{"compound": "monoclinic LiYO2", "space_group": "P21/c", "system": "+1.2% biaxial strain in the (001) plane", "method": "PET-OMat-S (machine-learned potential)", "E(ε) − E(0) [meV per atom]": 1.852, "average in-plane stress (tensile positive) [GPa]": 1.904}
{"compound": "GeSi2N4", "space_group": "Pm", "system": "-1% uniaxial strain along [001]", "method": "PET-OMAD-S+D3(BJ) (machine-learned potential)", "E(ε) − E(0) [meV per atom]": 0.897, "uniaxial stress (tension positive) [GPa]": -2.540}
{"compound": "Ga₈P₃As₂Sb₃", "space_group": "Pm", "system": "(100)-plane biaxial strain: +2.4%", "method": "SevenNet-0 (machine-learned potential)", "E(ε) − E(0) [meV per atom]": 7.740, "average in-plane stress (tensile positive) [GPa]": 2.055}
{"compound": "TiCrC2", "space_group": "R-3m", "system": "-1.5% biaxial strain in the (11-20) plane", "method": "PBEsol", "remark": "doubtful", "E(ε) − E(0) [meV per atom]": 8.447}
{"compound": "ilmenite-type TiZnO₃", "system": "(112̄0)-plane biaxial strain: -1.2%", "method": "rigid-ion Morse (force field)", "E(ε) − E(0) [meV per atom]": 3.063, "average in-plane stress (tensile positive) [GPa]": -4.036}
{"compound": "Al₅GaAs₆", "space_group": "Pmm2", "system": "+1% strain applied along the [010] axis", "method": "PET-OMAD-S (machine-learned potential)", "E(ε) − E(0) [meV per atom]": 0.678, "uniaxial stress (tension positive) [GPa]": 0.949}
{"compound": "Ti5SiN8", "space_group": "F-43m", "system": "+2% biaxial strain in the (001) plane, other dimensions held", "method": "GFN1-xTB (tight binding)", "E(ε) − E(0) [meV per atom]": 9.782, "average in-plane stress (tensile positive) [GPa]": 8.094}
{"compound": "Nb₃Sc", "space_group": "P2/m", "system": "-3% strain applied along the [100] axis", "method": "PBEsol", "remark": "doubtful", "E(ε) − E(0) [meV per atom]": 3.643}
{"compound": "Ti₃HfSi₈", "space_group": "C222", "system": "(001)-plane biaxial strain: -2.4%", "method": "PET-MAD-S 1.6 (machine-learned potential)", "E(ε) − E(0) [meV per atom]": 21.41, "average in-plane stress (tensile positive) [GPa]": -10.51}
{"compound": "AgPd6AuSn4", "space_group": "C2/m", "system": "-2% biaxial strain in the (001) plane", "method": "PET-OMAD-S (machine-learned potential)", "E(ε) − E(0) [meV per atom]": 2.842, "average in-plane stress (tensile positive) [GPa]": -1.279}
{"compound": "Cs2MnS2", "space_group": "Ibam", "system": "-2% uniaxial strain along [001]", "method": "PET-OMat-S+D3(BJ) (machine-learned potential)", "E(ε) − E(0) [meV per atom]": 1.825, "uniaxial stress (tension positive) [GPa]": -0.924}
{"compound": "BiBa₄Sb", "space_group": "I4mm", "system": "(001)-plane biaxial strain: -2%", "method": "PBEsol", "E(ε) − E(0) [meV per atom]": 4.980, "average in-plane stress (tensile positive) [GPa]": -0.916}
{"compound": "InCdScO₄", "space_group": "R3m", "system": "(0001)-plane biaxial strain: +2.4%", "method": "AM05", "E(ε) − E(0) [meV per atom]": 12.22, "average in-plane stress (tensile positive) [GPa]": 5.533}
{"compound": "Mo₃TaSe₈", "space_group": "P6̄m2", "system": "(0001)-plane biaxial strain: +1.6%", "method": "PBE+D3(BJ)", "E(ε) − E(0) [meV per atom]": 6.413, "average in-plane stress (tensile positive) [GPa]": 3.279}
{"compound": "Zr3N", "space_group": "R-3c", "system": "-1.5% biaxial strain in the (0001) plane", "method": "LDA (VWN)", "remark": "doubtful: it includes the strain energy of another functional's geometry", "E(ε) − E(0) [meV per atom]": 0.154}
{"compound": "β-NaS", "space_group": "P63/mmc", "system": "-1.5% biaxial strain in the (11-20) plane", "method": "PET-MAD-S 1.6 (machine-learned potential)", "E(ε) − E(0) [meV per atom]": 1.664, "average in-plane stress (tensile positive) [GPa]": -0.851}
{"compound": "W2Ag", "space_group": "Fmmm", "system": "-1.5% uniaxial strain along [100]", "method": "PET-OMAD-S (machine-learned potential)", "E(ε) − E(0) [meV per atom]": 2.104, "uniaxial stress (tension positive) [GPa]": -2.825}
{"compound": "SnSi₃O₈", "space_group": "Cmmm", "system": "-2.4% strain applied along the [001] axis", "method": "PET-OMat-S (machine-learned potential)", "E(ε) − E(0) [meV per atom]": 8.098, "uniaxial stress (tension positive) [GPa]": -12.07}
{"compound": "Zr₃HfO₈", "space_group": "P4̄m2", "system": "(110)-plane biaxial strain: -0.8%", "method": "PBEsol", "E(ε) − E(0) [meV per atom]": 2.080, "average in-plane stress (tensile positive) [GPa]": -3.579}
{"compound": "TiHfPb₂O₆", "space_group": "Fm3̄m", "system": "(001)-plane biaxial strain: -1.5%", "method": "PET-MAD-S 1.6+D3(BJ) (machine-learned potential)", "E(ε) − E(0) [meV per atom]": 6.926, "average in-plane stress (tensile positive) [GPa]": -5.863}
{"compound": "GeSiO₄", "space_group": "Cmmm", "system": "(100)-plane biaxial strain: +1%", "method": "rigid-ion Morse (force field)", "E(ε) − E(0) [meV per atom]": 3.036, "average in-plane stress (tensile positive) [GPa]": 5.414}
{"compound": "NbGaSr₂O₆", "space_group": "P4/mmm", "system": "applied [100]–[001] shear of +1.2%", "method": "PBEsol", "E(ε) − E(0) [meV per atom]": 0.515, "τ [GPa]": 1.089}
{"compound": "InAg₄Mg₃", "space_group": "R3̄m", "system": "(0001)-plane biaxial strain: -0.5%", "method": "SevenNet-l3i5 (machine-learned potential)", "E(ε) − E(0) [meV per atom]": 0.247, "average in-plane stress (tensile positive) [GPa]": -0.425}
{"compound": "MoTiSe₄", "space_group": "P6̄m2", "system": "applied [0001]–[112̄0] shear of +1.5%", "method": "PBE+D3(BJ)", "E(ε) − E(0) [meV per atom]": 0.189, "τ [GPa]": 0.196}